DFT results

Q: What does r2SCAN give for an unsupported 0.78-nm-thick nanosheet with (001) faces, made of MoSi₂ in #139 (6-atomic-layer slab, both surfaces Si-terminated, unrelaxed spacing of 1.29 Å to the subsurface Mo layer, ordered H adlayer (9.7 atoms/nm²) on the top surface, T = 300 K, transport along [110]) (remark: not checked against measurements)?
A: The ballistic Landauer conductance per unit width at μ − EF = -0.2 eV is 4.87 G₀/nm, the ballistic Landauer conductance per unit width at μ − EF = -0.1 eV is 4.77 G₀/nm, the ballistic Landauer conductance per unit width at μ − EF = +0.1 eV is 6.13 G₀/nm and the ballistic Landauer conductance per unit width at μ − EF = +0.2 eV is 5.84 G₀/nm.

Task: estimate the RPBE on rescaled r2SCAN geometries result for an unsupported 0.76-nm-thick nanosheet with (110) faces, made of Cu in #225 (slab of 6 atomic layers, ordered N adlayer (5.5 atoms/nm²) on the top surface, 300 K, transport along [1-10]) (remark: not checked against measurements).
Answer: ballistic Landauer conductance per unit width at μ − EF = -0.2 eV 5.87 G₀/nm, ballistic Landauer conductance per unit width at μ − EF = -0.1 eV 4.82 G₀/nm, ballistic Landauer conductance per unit width at μ − EF = +0.1 eV 4.57 G₀/nm and ballistic Landauer conductance per unit width at μ − EF = +0.2 eV 5.94 G₀/nm

Task: estimate the RPBE on rescaled r2SCAN geometries result for an unsupported 0.99-nm-thick nanosheet with (110) faces, made of Al₂Cu in #140 (9-layer slab, Al-terminated on both sides, outermost Al–Al interlayer spacing 1.35 Å before relaxation, transport along [1-1-1] at 300 K) (remark: not checked against measurements).
Answer: ballistic Landauer conductance per unit width at μ − EF = -0.2 eV 13.2 G₀/nm, ballistic Landauer conductance per unit width at μ − EF = -0.1 eV 12.4 G₀/nm, ballistic Landauer conductance per unit width at μ − EF = +0.1 eV 12.7 G₀/nm and ballistic Landauer conductance per unit width at μ − EF = +0.2 eV 10.8 G₀/nm

Q: What does PBEsol on rescaled r2SCAN geometries give for an unsupported 2.99-nm-thick nanosheet with (111) faces, made of Al in #225 (13-layer slab at 300 K, current in the [1-21] direction) (remark: not checked against measurements)?
A: The ballistic conductance divided by width (Gb/W) is 45.9 G₀/nm, the area-normalized ballistic conductance is 1.18 ×10¹⁵ S/m², the ballistic conductance per unit area normalised by its bulk value is 0.787 and the bulk-normalized conductivity (CRTA, same τ as bulk) is 0.666.

Task: estimate the PBEsol on rescaled r2SCAN geometries result for an unsupported 0.61-nm-thick nanosheet with (111) faces, made of CoSi₂ in #225 (6-atomic-layer slab, both surfaces Si-terminated, unrelaxed spacing of 0.77 Å to the subsurface Co layer, ordered F adlayer (8.2 atoms/nm²) on the top surface, T = 300 K, transport along [10-1]) (remark: not checked against measurements).
Answer: ballistic Landauer conductance per unit width at μ − EF = -0.2 eV 5.66 G₀/nm, ballistic Landauer conductance per unit width at μ − EF = -0.1 eV 4.96 G₀/nm, ballistic Landauer conductance per unit width at μ − EF = +0.1 eV 4.85 G₀/nm and ballistic Landauer conductance per unit width at μ − EF = +0.2 eV 5.36 G₀/nm

Task: estimate the r2SCAN on rescaled PBEsol geometries result for an unsupported 0.8-nm-thick nanosheet with (110) faces, made of AlCo in #221 (slab of 4 atomic layers, ordered F adlayer (8.9 atoms/nm²) on the top surface, 300 K, transport along [001]) (remark: not checked against measurements).
Answer: ballistic conductance divided by width (Gb/W) 9.14 G₀/nm, area-normalized ballistic conductance 0.888 ×10¹⁵ S/m², ballistic conductance per unit area normalised by its bulk value 2.13, bulk-normalized conductivity (CRTA, same τ as bulk) 1.49 and ballistic conductance relative to the clean film along the same crystal direction 1.01

Q: What does RPBE on rescaled r2SCAN geometries give for a free-standing 0.76 nm thick (100) film of Rh in Fm-3m (4 atomic layers, 300 K, current along [011]) (remark: not checked against measurements; functionals differ widely on its moments)?
A: The ballistic conductance divided by width (Gb/W) is 20.0 G₀/nm, the area-normalized ballistic conductance is 2.01 ×10¹⁵ S/m², the ballistic conductance per unit area normalised by its bulk value is 0.889, the bulk-normalized conductivity (CRTA, same τ as bulk) is 0.619 and the majority-spin fraction of the ballistic conductance is 42 %.

Task: estimate the r2SCAN result for an unsupported 0.44-nm-thick nanosheet with (111) faces, made of Ir in #225 (2-layer slab at 300 K, current in the [1-21] direction) (remark: not checked against measurements).
Answer: ballistic Landauer conductance per unit width at μ − EF = -0.2 eV 12.4 G₀/nm, ballistic Landauer conductance per unit width at μ − EF = -0.1 eV 11.9 G₀/nm, ballistic Landauer conductance per unit width at μ − EF = +0.1 eV 12.2 G₀/nm and ballistic Landauer conductance per unit width at μ − EF = +0.2 eV 11.3 G₀/nm

Q: What does PBEsol on rescaled r2SCAN geometries give for an unsupported 0.85-nm-thick nanosheet with (001) faces, made of TiSi₂ in #70 (a < b < c, 4 atomic layers thick, T = 300 K, transport along [100]) (remark: not checked against measurements)?
A: The ballistic conductance divided by width (Gb/W) is 6.60 G₀/nm, the area-normalized ballistic conductance is 0.602 ×10¹⁵ S/m², the ballistic conductance per unit area normalised by its bulk value is 0.895 and the bulk-normalized conductivity (CRTA, same τ as bulk) is 0.543.

Task: estimate the PBEsol on rescaled r2SCAN geometries result for a free-standing 1.1 nm thick (100) film of Mo in Im-3m (7 atomic layers, with 10.1 F atoms/nm² adsorbed in an ordered layer on the top face, 300 K, current along [011]) (remark: not checked against measurements).
Answer: ballistic Landauer conductance per unit width at μ − EF = -0.2 eV 12.4 G₀/nm, ballistic Landauer conductance per unit width at μ − EF = -0.1 eV 12.1 G₀/nm, ballistic Landauer conductance per unit width at μ − EF = +0.1 eV 12.5 G₀/nm and ballistic Landauer conductance per unit width at μ − EF = +0.2 eV 12.7 G₀/nm

Q: What does PBEsol on rescaled r2SCAN geometries give for a free-standing 3.1 nm thick (100) film of Au in Fm-3m (15 atomic layers, 300 K, current along [001]) (remark: not checked against measurements)?
A: The ballistic conductance divided by width (Gb/W) is 32.8 G₀/nm, the area-normalized ballistic conductance is 0.830 ×10¹⁵ S/m², the ballistic conductance per unit area normalised by its bulk value is 0.940 and the bulk-normalized conductivity (CRTA, same τ as bulk) is 0.912.

Task: estimate the r2SCAN result for a free-standing 3.04 nm thick (110) film of NiAl in Pm-3m (15 atomic layers, with 8.6 F atoms/nm² adsorbed in an ordered layer on the top face, 300 K, current along [001]) (remark: not checked against measurements).
Answer: ballistic Landauer conductance per unit width at μ − EF = -0.2 eV 32.3 G₀/nm, ballistic Landauer conductance per unit width at μ − EF = -0.1 eV 33.5 G₀/nm, ballistic Landauer conductance per unit width at μ − EF = +0.1 eV 33.7 G₀/nm and ballistic Landauer conductance per unit width at μ − EF = +0.2 eV 33.1 G₀/nm

Task: estimate the PBEsol result for a free-standing 0.4 nm thick (111) film of Co in Fm-3m (2 atomic layers, 300 K, current along [10-1]) (remark: not checked against measurements).
Answer: ballistic conductance divided by width (Gb/W) 6.64 G₀/nm, area-normalized ballistic conductance 1.29 ×10¹⁵ S/m², ballistic conductance per unit area normalised by its bulk value 0.773, bulk-normalized conductivity (CRTA, same τ as bulk) 0.861 and majority-spin fraction of the ballistic conductance 45 %

Q: What does PBEsol on rescaled r2SCAN geometries give for a free-standing 1.13 nm thick (11-20) film of MoP in P-6m2 (7 atomic layers, 300 K, current along [0001]) (remark: not checked against measurements; functionals differ widely on its moments; very sensitive to the Fermi level)?
A: The ballistic Landauer conductance per unit width at μ − EF = -0.2 eV is 9.32 G₀/nm, the ballistic Landauer conductance per unit width at μ − EF = -0.1 eV is 7.78 G₀/nm, the ballistic Landauer conductance per unit width at μ − EF = +0.1 eV is 9.01 G₀/nm and the ballistic Landauer conductance per unit width at μ − EF = +0.2 eV is 9.43 G₀/nm.

Q: What does PBEsol + non-self-consistent spin-orbit coupling on rescaled r2SCAN geometries give for an unsupported 1.18-nm-thick nanosheet with (001) faces, made of NbAs in #109 (8 atomic planes, different top and bottom terminations (top: Nb), ordered array of 8.3 H adatoms per nm² on the upper surface, at 300 K, current flow in the better-conducting in-plane ⟨100⟩ direction) (remark: not checked against measurements; functionals differ widely on its moments)?
A: The ballistic conductance divided by width (Gb/W) is 7.48 G₀/nm, the area-normalized ballistic conductance is 0.496 ×10¹⁵ S/m², the ballistic conductance per unit area normalised by its bulk value is 10.7 and the bulk-normalized conductivity (CRTA, same τ as bulk) is 7.77.

Task: estimate the RPBE on rescaled r2SCAN geometries result for a free-standing 1.12 nm thick (111) film of RuAl in Pm-3m (13 atomic layers, both faces Al-terminated, with 6.5 H atoms/nm² adsorbed in an ordered layer on the top face, 300 K, current along [10-1]) (remark: not checked against measurements).
Answer: ballistic Landauer conductance per unit width at μ − EF = -0.2 eV 12.8 G₀/nm, ballistic Landauer conductance per unit width at μ − EF = -0.1 eV 12.2 G₀/nm, ballistic Landauer conductance per unit width at μ − EF = +0.1 eV 9.92 G₀/nm and ballistic Landauer conductance per unit width at μ − EF = +0.2 eV 9.09 G₀/nm

Task: estimate the RPBE on rescaled r2SCAN geometries result for an unsupported 1.8-nm-thick nanosheet with (112) faces, made of TaAs in #109 (asymmetric slab of 16 atomic layers, Ta-terminated top surface, T = 300 K, transport along [1-10]) (remark: not checked against measurements; functionals differ widely on its moments).
Answer: ballistic conductance divided by width (Gb/W) 2.85 G₀/nm, area-normalized ballistic conductance 0.121 ×10¹⁵ S/m², ballistic conductance per unit area normalised by its bulk value 2.79, bulk-normalized conductivity (CRTA, same τ as bulk) 0.851 and majority-spin fraction of the ballistic conductance 42 %

Q: What does RPBE on rescaled r2SCAN geometries give for a free-standing 1.12 nm thick (111) film of IrAl in Pm-3m (13 atomic layers, both faces Al-terminated, 300 K, current along [1-21]) (remark: not checked against measurements)?
A: The ballistic conductance divided by width (Gb/W) is 7.47 G₀/nm, the area-normalized ballistic conductance is 0.509 ×10¹⁵ S/m², the ballistic conductance per unit area normalised by its bulk value is 1.56 and the bulk-normalized conductivity (CRTA, same τ as bulk) is 1.18.

Q: What does RPBE on rescaled r2SCAN geometries give for a free-standing 0.62 nm thick (111) film of NiSi2 in Fm-3m (6 atomic layers, both faces Si-terminated and cut 0.78 Å above the next Ni layer, with 8 F atoms/nm² adsorbed in an ordered layer on the top face, 300 K, current along [1-21]) (remark: not checked against measurements)?
A: The ballistic Landauer conductance per unit width at μ − EF = -0.2 eV is 7.27 G₀/nm, the ballistic Landauer conductance per unit width at μ − EF = -0.1 eV is 6.84 G₀/nm, the ballistic Landauer conductance per unit width at μ − EF = +0.1 eV is 3.91 G₀/nm and the ballistic Landauer conductance per unit width at μ − EF = +0.2 eV is 3.52 G₀/nm.

Task: estimate the RPBE on rescaled PBEsol geometries result for a free-standing 1.36 nm thick (111) film of Pt in Fm-3m (6 atomic layers, 300 K, current along [1-21]) (remark: not checked against measurements).
Answer: ballistic Landauer conductance per unit width at μ − EF = -0.2 eV 32.3 G₀/nm, ballistic Landauer conductance per unit width at μ − EF = -0.1 eV 32.6 G₀/nm, ballistic Landauer conductance per unit width at μ − EF = +0.1 eV 26.0 G₀/nm and ballistic Landauer conductance per unit width at μ − EF = +0.2 eV 21.2 G₀/nm

Q: What does PBEsol + non-self-consistent spin-orbit coupling on rescaled r2SCAN geometries give for an unsupported 2.97-nm-thick nanosheet with (101) faces, made of WSi₂ in #139 (30-atomic-layer slab, both surfaces Si-terminated, unrelaxed spacing of 0.99 Å to the subsurface W layer, T = 300 K, transport along [1-1-1]) (remark: not checked against measurements)?
A: The ballistic conductance divided by width (Gb/W) is 8.97 G₀/nm, the area-normalized ballistic conductance is 0.234 ×10¹⁵ S/m², the ballistic conductance per unit area normalised by its bulk value is 1.43 and the bulk-normalized conductivity (CRTA, same τ as bulk) is 0.652.

Q: What does RPBE on rescaled r2SCAN geometries give for an unsupported 0.85-nm-thick nanosheet with (100) faces, made of TiN in #225 (4-layer slab at 300 K, current in the [001] direction) (remark: not checked against measurements)?
A: The ballistic Landauer conductance per unit width at μ − EF = -0.2 eV is 9.91 G₀/nm, the ballistic Landauer conductance per unit width at μ − EF = -0.1 eV is 10.4 G₀/nm, the ballistic Landauer conductance per unit width at μ − EF = +0.1 eV is 13.3 G₀/nm and the ballistic Landauer conductance per unit width at μ − EF = +0.2 eV is 14.3 G₀/nm.

Task: estimate the RPBE on rescaled r2SCAN geometries result for a free-standing 3.08 nm thick (100) film of Ag in Fm-3m (15 atomic layers, 300 K, current along [011]) (remark: not checked against measurements).
Answer: ballistic conductance divided by width (Gb/W) 33.9 G₀/nm, area-normalized ballistic conductance 0.832 ×10¹⁵ S/m², ballistic conductance per unit area normalised by its bulk value 0.960 and bulk-normalized conductivity (CRTA, same τ as bulk) 0.916

Task: estimate the RPBE on rescaled r2SCAN geometries result for an unsupported 0.46-nm-thick nanosheet with (100) faces, made of ZrN in #225 (2-layer slab at 300 K, current in the [001] direction) (remark: not checked against measurements).
Answer: ballistic conductance divided by width (Gb/W) 7.31 G₀/nm, area-normalized ballistic conductance 1.23 ×10¹⁵ S/m², ballistic conductance per unit area normalised by its bulk value 1.19 and bulk-normalized conductivity (CRTA, same τ as bulk) 0.940

Task: estimate the r2SCAN result for an unsupported 0.5-nm-thick nanosheet with (100) faces, made of TaP in #109 (3-layer slab at 300 K, current in the [001] direction) (remark: not checked against measurements; magnetic here, unlike the bulk, perhaps spuriously).
Answer: ballistic Landauer conductance per unit width at μ − EF = -0.2 eV 1.59 G₀/nm, ballistic Landauer conductance per unit width at μ − EF = -0.1 eV 1.57 G₀/nm, ballistic Landauer conductance per unit width at μ − EF = +0.1 eV 1.28 G₀/nm and ballistic Landauer conductance per unit width at μ − EF = +0.2 eV 1.25 G₀/nm

Q: What does PBEsol on rescaled r2SCAN geometries give for an unsupported 0.63-nm-thick nanosheet with (110) faces, made of AlRh in #221 (slab of 3 atomic layers, ordered H adlayer (8 atoms/nm²) on the top surface, 300 K, transport along [1-10]) (remark: not checked against measurements)?
A: The ballistic conductance divided by width (Gb/W) is 4.94 G₀/nm, the area-normalized ballistic conductance is 0.607 ×10¹⁵ S/m², the ballistic conductance per unit area normalised by its bulk value is 1.44, the bulk-normalized conductivity (CRTA, same τ as bulk) is 1.12 and the ballistic conductance relative to the clean film along the same crystal direction is 0.903.

Q: What does RPBE on rescaled r2SCAN geometries give for a free-standing 1.83 nm thick (001) film of TiAl in P4/mmm (indices of the four-atom cell, 9 atomic layers, both faces Al-terminated, 300 K, current along [100]) (remark: not checked against measurements)?
A: The ballistic Landauer conductance per unit width at μ − EF = -0.2 eV is 16.9 G₀/nm, the ballistic Landauer conductance per unit width at μ − EF = -0.1 eV is 17.0 G₀/nm, the ballistic Landauer conductance per unit width at μ − EF = +0.1 eV is 13.5 G₀/nm and the ballistic Landauer conductance per unit width at μ − EF = +0.2 eV is 11.9 G₀/nm.

Q: What does PBEsol on rescaled r2SCAN geometries give for an unsupported 0.7-nm-thick nanosheet with (10-10) faces, made of Ru in #194 (6-atomic-layer slab, Ru termination on both sides, each cut 0.78 Å above the adjacent layer, 300 K, current ∥ [0001]) (remark: not checked against measurements; functionals differ widely on its moments)?
A: The ballistic conductance divided by width (Gb/W) is 13.0 G₀/nm, the area-normalized ballistic conductance is 1.44 ×10¹⁵ S/m², the ballistic conductance per unit area normalised by its bulk value is 0.852 and the bulk-normalized conductivity (CRTA, same τ as bulk) is 0.403.

Q: What does r2SCAN give for a free-standing 4.1 nm thick (0001) film of Os in P63/mmc (19 atomic layers, 300 K, current along [11-20]) (remark: not checked against measurements; a lower magnetic state may have been missed)?
A: The ballistic Landauer conductance per unit width at μ − EF = -0.2 eV is 62.6 G₀/nm, the ballistic Landauer conductance per unit width at μ − EF = -0.1 eV is 63.3 G₀/nm, the ballistic Landauer conductance per unit width at μ − EF = +0.1 eV is 65.8 G₀/nm and the ballistic Landauer conductance per unit width at μ − EF = +0.2 eV is 67.6 G₀/nm.

Q: What does r2SCAN give for an unsupported 0.73-nm-thick nanosheet with (11-20) faces, made of WC in #187 (5-layer slab at 300 K, current in the [0001] direction) (remark: not checked against measurements; magnetic here, unlike the bulk, perhaps spuriously; functionals differ widely on its moments)?
A: The ballistic Landauer conductance per unit width at μ − EF = -0.2 eV is 5.53 G₀/nm, the ballistic Landauer conductance per unit width at μ − EF = -0.1 eV is 5.35 G₀/nm, the ballistic Landauer conductance per unit width at μ − EF = +0.1 eV is 5.52 G₀/nm and the ballistic Landauer conductance per unit width at μ − EF = +0.2 eV is 5.96 G₀/nm.

Task: estimate the RPBE on rescaled r2SCAN geometries result for a free-standing 0.94 nm thick (110) film of Nb in Im-3m (4 atomic layers, 300 K, current along [1-1-1]) (remark: not checked against measurements).
Answer: ballistic Landauer conductance per unit width at μ − EF = -0.2 eV 18.8 G₀/nm, ballistic Landauer conductance per unit width at μ − EF = -0.1 eV 17.8 G₀/nm, ballistic Landauer conductance per unit width at μ − EF = +0.1 eV 15.0 G₀/nm and ballistic Landauer conductance per unit width at μ − EF = +0.2 eV 14.2 G₀/nm

Task: estimate the RPBE on rescaled r2SCAN geometries result for an unsupported 0.88-nm-thick nanosheet with (0001) faces, made of NbSi₂ in #180 (4-layer slab at 300 K, current in the [10-10] direction) (remark: not checked against measurements).
Answer: ballistic conductance divided by width (Gb/W) 6.90 G₀/nm, area-normalized ballistic conductance 0.604 ×10¹⁵ S/m², ballistic conductance per unit area normalised by its bulk value 1.76 and bulk-normalized conductivity (CRTA, same τ as bulk) 1.53